Simulation summary

compound; case; theory; remark; result
amorphous SiO2 with 4.1 OH per nm²; "reaction O-H* + Ru(EtCp)(dmpd) → O-Ru(EtCp)* + Hdmpd (Ru(EtCp)(dmpd) = (2,4-dimethylpentadienyl)(ethylcyclopentadienyl)ruthenium) at a full inhibitor layer of butylphosphonic acid (bound by BuPO3H2 + OH* → PC4H10O3* + H2O; 3.4 per nm²), less one molecule per cell,, 1.45 nm² cell, gas at 10 Pa"; transition-state theory on optB88-vdW//r2SCAN+rVV10; "not checked against measurements; an unconfirmed saddle; one patch of a glass that a learned potential made; the slab has a lower form; with estimated vibrations"; "log10 of the net rate per site in s⁻¹ at 150 °C, ignoring competing reactions -4.9; log10 of the net rate per site in s⁻¹ at 250 °C, ignoring competing reactions -4.1; log10 of the net rate per site in s⁻¹ at 350 °C, ignoring competing reactions -3.7"
bare W(110) surface; "reaction MoOCl4 → MoOCl3* + Cl* at a full inhibitor layer of trimethoxy(propyl)silane (bound by Si(nPr)(OMe)3 → SiC5H13O2* + CH2O* + ½ H2; 2.0 per nm²), 1.48 nm² slab cell, gas phase at 10 Pa"; transition-state theory on optB88-vdW//r2SCAN+rVV10; "not checked against measurements; a product has no bond to the surface, and might desorb; each molecule is taken to wait as the bound ion; the adsorbed precursor is ionized, so this holds only at about one per cell; the inhibitors move aside, over an unknown barrier; the product can fall back, so it assumes a further step that takes 1 s; with estimated vibrations"; "log10 of the net rate per site in s⁻¹ at 250 °C, ignoring competing reactions -2.3; log10 of the net rate per site in s⁻¹ at 400 °C, ignoring competing reactions -2.1; log10 of the net rate per site in s⁻¹ at 550 °C, ignoring competing reactions -1.9"
amorphous Si₃N₄, surface groups: 4.3 NH₂/nm² + 4.3 NH/nm²; "reaction C6H4N3* + H2 → benzotriazole + H* at a full inhibitor layer of benzotriazole (bound by benzotriazole + NH2* → C6H4N3* + NH3; 3.4 per nm²), 1.16 nm² slab cell, gas phase at 10 Pa"; transition-state theory on HSE06-D3(BJ)//r2SCAN+rVV10; "r2SCAN+rVV10 missed its lab check on layers' densities and losses; its edge-sharing tetrahedra may be unusually reactive; one patch of a glass that a learned potential made; the loss may only thin the layer; the slab has a lower form"; "log10 of the net rate per site in s⁻¹ at 150 °C, ignoring competing reactions -24.7; log10 of the net rate per site in s⁻¹ at 250 °C, ignoring competing reactions -19.5; log10 of the net rate per site in s⁻¹ at 350 °C, ignoring competing reactions -16.1; log10 of the net rate per site in s⁻¹ at 450 °C, ignoring competing reactions -13.5"
amorphous Al₂O₃ with 7.2 OH/nm²; "reaction Mo(MeCp)(CO)2(NO) → Mo(MeCp)(CO)(NO)* + CO (Mo(MeCp)(CO)2(NO) = dicarbonyl(methylcyclopentadienyl)(nitrosyl)molybdenum) at a full inhibitor layer of bis(dimethylamino)dimethylsilane (bound by SiMe2(NMe2)2 + H* → SiC4H12N* + C2H7N; 1.8 per nm²), 1.11 nm² slab cell, gas phase at 10 Pa"; transition-state theory on optB88-vdW//r2SCAN+rVV10; "not checked against measurements; an unconfirmed saddle; one patch of a glass that a learned potential made; the slab has a lower form; with estimated vibrations"; "log10 of the net rate per site in s⁻¹ at 150 °C, ignoring competing reactions -18.0; log10 of the net rate per site in s⁻¹ at 250 °C, ignoring competing reactions -15.0; log10 of the net rate per site in s⁻¹ at 350 °C, ignoring competing reactions -13.0"
bare Ru(0001) surface; "reaction SiH3(NiPr2) → SiH2(NiPr2)* + H* (SiH3(NiPr2) = (diisopropylamino)silane) at a full inhibitor layer of (dimethylamino)trimethylsilane (bound by SiMe3(NMe2) → SiC5H14N* + ½ H2; 1.9 per nm²), 1.57 nm² slab cell, gas phase at 10 Pa"; transition-state theory on r2SCAN+rVV10; "not checked against measurements; other bonds change too; the inhibitors move aside, over an unknown barrier; with estimated vibrations"; "log10 of the net rate per site in s⁻¹ at 150 °C, ignoring competing reactions 4.3; log10 of the net rate per site in s⁻¹ at 250 °C, ignoring competing reactions 4.3; log10 of the net rate per site in s⁻¹ at 350 °C, ignoring competing reactions 4.3"